Compound & Symmetry & Theory & Energy relative to the composition-weighted average of MgSe and CaSe in their Fm-3m forms [meV per atom] \\
\hline
cubic CaMg$_{3}$Se$_{4}$ & Pm-3m & WC & 44.49 \\